{"compound": "HfZrO4 (hafnium zirconate)", "space_group": "No. 7", "system": "manganese on the hafnium site, an ordered alloy, in its lowest form at each charge", "method": "hybrid DFT (HSE06)", "remark": "not checked against measurements", "relaxation volume for q = -1, EF at the VBM [Å^3]": -1.8, "defect relaxation volume in charge state -1 at EF = E_CBM [Å^3]": -3.5}
{"compound": "W", "space_group": "Im-3m", "system": "Ga on W's site", "method": "DFT (r2SCAN)", "relaxation volume in a 216-site supercell [Å^3]": -1.4, "distance from the point-defect atom to the closest tungsten atom [Å]": 2.77, "Bader net charge of the gallium atom forming the defect [e]": -0.03}
{"compound": "zinc-blende cadmium(II) telluride", "space_group": "No. 216", "system": "hydrogen in an interstitial position, in its lowest form at each charge", "method": "DD-r2SCAN", "remark": "not checked against measurements", "relaxation volume for q = +1, EF at the VBM [Å^3]": 21.4, "defect relaxation volume in charge state +1 at EF = E_CBM [Å^3]": 34.7, "dE_f/dε_∥ ((001) biaxial strain, tension positive, charge state +1, EF = E_VBM) [meV/%]": -37, "dE_f/dε for uniaxial stress ∥ [110] (ε > 0 in tension, q = +1, EF = E_VBM, min. over orientations) [meV/%]": -22, "max. dE_f/dε over orientations (uniaxial stress ∥ [110], tensile ε > 0, q = +1, EF = E_VBM) [meV/%]": -15}
{"compound": "CsCl-type ruthenium monoaluminide", "system": "palladium on the aluminum site", "method": "RPBE", "remark": "not checked against measurements", "trace of the relaxation volume tensor [Å^3]": 2.9, "strain derivative of the formation energy under tensile biaxial strain in the (001) plane [meV/%]": -37, "strain derivative of the defect formation energy under uniaxial tension along [100] [meV/%]": -13}
{"compound": "c-elemental silicon", "system": "substitutional iridium atom, in its lowest form at each charge", "method": "DD-r2SCAN", "relaxation volume in charge state 0 [Å^3]": -2.8, "slope of the defect formation energy versus biaxial strain in the (001) plane (tensile positive) for charge state 0 [meV/%]": 22, "minimum ∂E_form/∂ε over orientations, uniaxial tension along [110] with lateral relaxation, charge state 0 [meV/%]": -16, "dE_f/dε for uniaxial stress ∥ [110] (ε > 0 in tension, q = 0, max. over orientations) [meV/%]": 37}
{"compound": "HfO2 (hafnium(IV) oxide)", "space_group": "No. 29", "system": "carbon–hydrogen complex (C_O–H_i), in its lowest form at each charge", "method": "hybrid DFT (HSE06)", "remark": "not checked against measurements", "relaxation volume for q = +1, EF at the VBM [Å^3]": 6.4, "defect relaxation volume in charge state +1 at EF = E_CBM [Å^3]": 7.8, "dE_f/dε_∥ ((001) biaxial strain, tension positive, charge state +1, EF = E_VBM) [meV/%]": -92, "strain sensitivity of the charged-state formation energy at the VBM, q = +1, uniaxial tensile stress along [100], signed per unit tensile strain [meV/%]": 9}
{"compound": "TiSi2 (titanium disilicide)", "space_group": "No. 63", "system": "oxygen in an interstitial position", "method": "DFT (r2SCAN)", "relaxation volume in a 216-site supercell [Å^3]": 12.7, "distance from the point-defect atom to the closest silicon atom [Å]": 1.64, "Bader net charge of the oxygen atom forming the defect [e]": -1.61}
{"compound": "Ta", "space_group": "Im-3m", "system": "interstitial O", "method": "DFT (r2SCAN)", "relaxation volume in a 216-site supercell [Å^3]": 6.9, "distance from the point-defect atom to the closest tantalum atom [Å]": 2.03, "Bader net charge of the oxygen atom forming the defect [e]": -1.43}
{"compound": "β-Ga2O3", "space_group": "C2/m", "system": "Ge on Ga's site next to interstitial H, in its lowest form at each charge", "method": "hybrid DFT (HSE06)", "remark": "the pair may not be bound; not checked against measurements", "relaxation volume for q = +2, EF at the VBM [Å^3]": 2.0, "defect relaxation volume in charge state +2 at EF = E_CBM [Å^3]": 16.8, "dE_f/dε_∥ ((001) biaxial strain, tension positive, charge state +2, EF = E_VBM) [meV/%]": -46, "strain sensitivity of the charged-state formation energy at the VBM, q = +2, uniaxial tensile stress along [100], signed per unit tensile strain [meV/%]": -19}
{"compound": "rock-salt TiC", "space_group": "Fm-3m", "system": "Sc on Ti's site", "method": "RPBE", "remark": "not checked against measurements", "trace of the relaxation volume tensor [Å^3]": 4.4, "strain derivative of the formation energy under tensile biaxial strain in the (001) plane [meV/%]": -98, "strain derivative of the defect formation energy under uniaxial tension along [100] [meV/%]": -39}
{"compound": "C", "space_group": "Fd-3m", "system": "Os on C's site, in its lowest form at each charge", "method": "DD-r2SCAN", "relaxation volume in charge state 0 [Å^3]": 13.8, "slope of the defect formation energy versus biaxial strain in the (001) plane (tensile positive) for charge state 0 [meV/%]": -720, "strain derivative of the defect formation energy under uniaxial tension along [110], charge state 0 [meV/%]": -357}
{"compound": "hexagonal lanthanum sesquioxide", "space_group": "No. 164", "system": "carbon on the lanthanum site, in its lowest form at each charge", "method": "DD-r2SCAN", "remark": "the same atoms are lower as another defect; not checked against measurements", "relaxation volume for q = -3, EF at the VBM [Å^3]": 22.5, "defect relaxation volume in charge state -3 at EF = E_CBM [Å^3]": 21.1}